| Compound | Space group | System | Functional | Remark | Result |
|---|---|---|---|---|---|
| HfB2 | P6/mmm | Sn migration by the interstitial mechanism | RPBE on r2SCAN geometries | not checked against measurements; may not be converged with the cell's size | formation energy of the highest transition state for Sn migration, referenced to bulk Sn 16.42 eV |
| cubic W | Pm3̄n | Ni diffusing interstitially | RPBE on r2SCAN geometries | not checked against measurements | formation energy of the highest transition state for Ni migration, referenced to bulk Ni 5.20 eV |
| hexagonal ZrB₂ | P6/mmm | Na diffusing interstitially | optB86b-vdW on r2SCAN geometries | not checked against measurements; may not be converged with the cell's size | formation energy of the highest transition state for Na migration, referenced to bulk Na 12.13 eV |